Simulation summary

compound & system & theory & remark & result \\
\hline
clean (2×1)-reconstructed Si$_{0.5}$Ge$_{0.5}$(001) & reaction GeH4(g) → GeH3* + H* (dissociative adsorption) at the two atoms of one dimer (bare Si and bare Si), 2.46 nm² surface cell & r2SCAN+rVV10 & one random arrangement of the alloy & length of the newly formed Ge-Si bond in the product 2.37 angstrom; length of the newly formed H-Si bond in the product 1.49 angstrom \\
clean Si(001)-(2×1) surface, ε$_{xx}$ = ε$_{yy}$ = +1.5% & reaction Ge2H6(g) → GeH3* + GeH3* (dissociative adsorption; the two halves go to facing atoms of two dimer rows) at whichever two nearby dimer atoms give the lowest path (bare Si and bare Si), 2.44 nm² surface cell & r2SCAN+rVV10 & the path was followed in a higher electronic state & bond length d_Ge–Si in the reaction product (shorter of two new bonds) 2.38 angstrom; d(Ge–Si) in the product (longer of the two new bonds) 2.38 angstrom \\
clean Si(001)-2×1, with one Sn atom just under the site & reaction GeH4(g) → GeH3* + H* (dissociative adsorption) at the two atoms of one dimer (bare Si and bare Si), 2.36 nm² cell & r2SCAN+rVV10 & - & length of the newly formed Ge-Si bond in the product 2.37 angstrom; length of the newly formed H-Si bond in the product 1.49 angstrom \\
H-terminated Si(001)-(2×1) apart from the reaction site, with one Ga atom in the nearest equivalent top-layer site not bonded to the reaction site & reaction Ge2H6(g) → GeH3* + GeH3* (dissociative adsorption) at the two atoms of one dimer (bare Si and bare Si), no H bonded to Ga, surface unit cell of 2.36 nm² & r2SCAN+rVV10 & - & bond length d_Ge–Si in the reaction product (shorter of two new bonds) 2.37 angstrom; d(Ge–Si) in the product (longer of the two new bonds) 2.37 angstrom \\